First-principles data

Calculations on an ultrathin sheet of Cr2 Se2 Te1 (space group R3m, No. 160) (thickness of 3 layers) with rev-vdW-DF2 yield an average nearest-neighbor distance ⟨dNN⟩ of 2.583 Å, an out-of-plane distance between the outermost atoms of 24.27 Å and an average interlayer spacing of 9.093 Å.
With GGA-PBEsol, we obtain for the (001) As1 Cu1 Mg1 surface (space group P4/nmm, No. 129) (t_film = 12.5 Å) an average nearest-neighbor distance ⟨dNN⟩ of 2.598 Å, a slab thickness between the outermost nuclei of 9.996 Å and a shortest interatomic distance d_min of 2.517 Å.
With r²SCAN, we obtain for the (11-20) surface of Al2PAs (space group R3m) (5.9 Å film) an average nearest-neighbor distance ⟨dNN⟩ of 2.360 Å, a slab thickness between the outermost nuclei of 4.454 Å and a shortest interatomic distance d_min of 2.311 Å.
Calculations on the (10-10) surface of HfZr2N3 (space group P-3m1) (8.3 Å film) with GGA-PBEsol yield an average nearest-neighbor distance ⟨dNN⟩ of 2.140 Å, a slab thickness between the outermost nuclei of 7.029 Å and a shortest interatomic distance d_min of 2.021 Å.
Calculations on the (010) Al2 Ga1 In3 N6 surface (space group Cm, No. 8) (t_film = 5.0 Å) with GGA-PBEsol yield an average nearest-neighbor distance ⟨dNN⟩ of 1.902 Å, a slab thickness between the outermost nuclei of 3.607 Å and a shortest interatomic distance d_min of 1.808 Å.
With GGA-PBEsol, we obtain for the (010) S2 Se1 Zn3 surface (space group Imm2, No. 44) (t_film = 11.6 Å) an average nearest-neighbor distance ⟨dNN⟩ of 2.302 Å, a slab thickness between the outermost nuclei of 9.949 Å and a shortest interatomic distance d_min of 2.254 Å.
With GGA-PBEsol, we obtain for the (001) Cu2 Ni1 surface (space group Immm, No. 71) (t_film = 11.2 Å) an average nearest-neighbor distance ⟨dNN⟩ of 2.456 Å, a slab thickness between the outermost nuclei of 9.869 Å and a shortest interatomic distance d_min of 2.435 Å.
Calculations on the (100) orthorhombic NiGe surface (t_film = 7.9 Å) with GGA-PBEsol yield an average nearest-neighbor distance ⟨dNN⟩ of 2.349 Å, a slab thickness between the outermost nuclei of 7.152 Å and a shortest interatomic distance d_min of 2.314 Å.
With GGA-PBEsol, we obtain for the (11-20) Ba1 Si2 surface (space group P6/mmm, No. 191) (t_film = 4.1 Å) an average nearest-neighbor distance ⟨dNN⟩ of 2.681 Å, a slab thickness between the outermost nuclei of 2.461 Å and a shortest interatomic distance d_min of 2.284 Å.
Calculations on the (11-20) Hf1 N2 V1 surface (space group P-6m2, No. 187) (t_film = 7.4 Å) with GGA-PBE yield an average nearest-neighbor distance ⟨dNN⟩ of 2.041 Å, a slab thickness between the outermost nuclei of 6.077 Å and a shortest interatomic distance d_min of 1.909 Å.
With GGA-PBEsol, we obtain for the (010) Ge1 Sc2 Se2 Te2 surface (space group Imm2, No. 44) (t_film = 5.7 Å) an average nearest-neighbor distance ⟨dNN⟩ of 2.654 Å, a slab thickness between the outermost nuclei of 3.221 Å and a shortest interatomic distance d_min of 2.542 Å.
Calculations on the (11-20) As1 Bi1 In1 Sb1 surface (space group R3m, No. 160) (t_film = 4.1 Å) with GGA-PBEsol yield an average nearest-neighbor distance ⟨dNN⟩ of 2.753 Å, a slab thickness between the outermost nuclei of 2.860 Å and a shortest interatomic distance d_min of 2.650 Å.
With GGA-PBE, we obtain for the (0001) Sn2 W1 surface (space group P6_222, No. 180) (t_film = 10.0 Å) an average nearest-neighbor distance ⟨dNN⟩ of 2.787 Å, a slab thickness between the outermost nuclei of 7.855 Å and a shortest interatomic distance d_min of 2.696 Å.
With r2SCAN+D3(BJ), we obtain for an ultrathin sheet of P-AuBr (thickness of 4 layers) (remark: doubtful) an average nearest-neighbor distance ⟨dNN⟩ of 2.474 Å, an out-of-plane distance between the outermost atoms of 22.68 Å and an average interlayer spacing of 6.234 Å.
With GGA-PBEsol, we obtain for the (001) surface of TiO2 (space group Pnma) (18.1 Å film) an average nearest-neighbor distance ⟨dNN⟩ of 1.832 Å, a slab thickness between the outermost nuclei of 16.78 Å and a shortest interatomic distance d_min of 1.774 Å.
With GGA-PBE, we obtain for the (11-20) O6 Pb1 Sb2 surface (space group P-31m, No. 162) (t_film = 10.8 Å) an average nearest-neighbor distance ⟨dNN⟩ of 2.034 Å, a slab thickness between the outermost nuclei of 10.36 Å and a shortest interatomic distance d_min of 1.896 Å.
Calculations on the (110) bcc Fe surface (t_film = 10.0 Å) with GGA-PBE yield an average nearest-neighbor distance ⟨dNN⟩ of 2.448 Å, a slab thickness between the outermost nuclei of 8.020 Å and a shortest interatomic distance d_min of 2.448 Å.
With GGA-PBEsol, we obtain for the (11-20) ordered Ga0.5Al0.5P0.5Sb0.5 surface (space group R3m, No. 160) (t_film = 8.2 Å) an average nearest-neighbor distance ⟨dNN⟩ of 2.419 Å, a slab thickness between the outermost nuclei of 7.225 Å and a shortest interatomic distance d_min of 2.333 Å.
Calculations on an ultrathin sheet of CdI2-type VTe2 (1-layer slab) with r2SCAN+D3(BJ) yield an average nearest-neighbor distance ⟨dNN⟩ of 2.717 Å, an out-of-plane distance between the outermost atoms of 3.438 Å and an a-axis lattice constant of 3.645 Å.
Calculations on the (010) Ni1 Ti1 surface (space group P2_1/m, No. 11) (t_film = 6.0 Å) with GGA-PBEsol yield an average nearest-neighbor distance ⟨dNN⟩ of 2.426 Å, a slab thickness between the outermost nuclei of 3.820 Å and a shortest interatomic distance d_min of 2.418 Å.
Calculations on the (110) Ru2 Ta1 Ti1 surface (space group P4/mmm, No. 123) (t_film = 4.3 Å) with GGA-PBEsol yield an average nearest-neighbor distance ⟨dNN⟩ of 2.549 Å, a slab thickness between the outermost nuclei of 2.168 Å and a shortest interatomic distance d_min of 2.545 Å.
With GGA-PBEsol, we obtain for the (11-20) Br1 Ca2 N1 surface (space group R-3m, No. 166) (t_film = 5.5 Å) an average nearest-neighbor distance ⟨dNN⟩ of 2.450 Å, a slab thickness between the outermost nuclei of 4.285 Å and a shortest interatomic distance d_min of 2.178 Å.
Calculations on the (001) ordered Zr0.2Ti0.8N surface (space group Immm, No. 71) (t_film = 7.6 Å) with GGA-PBEsol yield an average nearest-neighbor distance ⟨dNN⟩ of 2.014 Å, a slab thickness between the outermost nuclei of 6.010 Å and a shortest interatomic distance d_min of 1.962 Å.
With GGA-PBEsol, we obtain for the (010) Ge1 Ir1 Pt1 Si1 surface (space group Pmc2_1, No. 26) (t_film = 12.2 Å) an average nearest-neighbor distance ⟨dNN⟩ of 2.411 Å, a slab thickness between the outermost nuclei of 10.88 Å and a shortest interatomic distance d_min of 2.307 Å.
With GGA-PBE, we obtain for a sheet of Sn3SiS4Se4 an average nearest-neighbor distance ⟨dNN⟩ of 2.515 Å, an out-of-plane distance between the outermost atoms of 3.097 Å, an a-axis lattice constant of 7.393 Å, an average distance between Si and its 6 nearest neighbours of 2.456 Å and an average distance between Sn and its 6 nearest neighbours of 2.660 Å.
With r²SCAN, we obtain for the (11-20) surface of MgHg2S3 (space group P3m1) (4.1 Å film) an average nearest-neighbor distance ⟨dNN⟩ of 2.420 Å, a slab thickness between the outermost nuclei of 2.511 Å and a shortest interatomic distance d_min of 2.372 Å.
Calculations on the (0001) Pd2 Rh1 surface (space group P-3m1, No. 164) (t_film = 20.2 Å) with GGA-PBE yield an average nearest-neighbor distance ⟨dNN⟩ of 2.737 Å, a slab thickness between the outermost nuclei of 17.95 Å and a shortest interatomic distance d_min of 2.729 Å.
Calculations on the (0001) Ga1 P1 surface (space group R-3m, No. 166) (t_film = 19.3 Å) with GGA-PBE yield an average nearest-neighbor distance ⟨dNN⟩ of 2.325 Å, a slab thickness between the outermost nuclei of 16.93 Å and a shortest interatomic distance d_min of 2.227 Å.
Calculations on the (010) surface of Pd2GeSi (space group P21/m) (7.0 Å film) with GGA-PBEsol yield an average nearest-neighbor distance ⟨dNN⟩ of 2.397 Å, a slab thickness between the outermost nuclei of 5.315 Å and a shortest interatomic distance d_min of 2.345 Å.
With PBE+D3(BJ), we obtain for an ultrathin sheet of Bi1 Sb1 Te3 (space group R3m, No. 160) (1-layer slab) an average nearest-neighbor distance ⟨dNN⟩ of 3.051 Å, an out-of-plane distance between the outermost atoms of 7.494 Å and an a-axis lattice constant of 4.294 Å.
With GGA-PBE, we obtain for the (111) fluorite-type CoSi2 surface (t_film = 18.6 Å) an average nearest-neighbor distance ⟨dNN⟩ of 2.317 Å, a slab thickness between the outermost nuclei of 16.87 Å and a shortest interatomic distance d_min of 2.293 Å.
With GGA-PBEsol, we obtain for the (010) Hf1 Pd1 Si1 surface (space group Pnma, No. 62) (t_film = 7.7 Å) an average nearest-neighbor distance ⟨dNN⟩ of 2.520 Å, a slab thickness between the outermost nuclei of 6.040 Å and a shortest interatomic distance d_min of 2.391 Å.